Crystal; Case; Method; ∠(P–Rh–P)_max [degrees]
gaseous RhH(PF3)3; name: hydridotris(trifluorophosphine)rhodium; ωB97X-D3(BJ); 156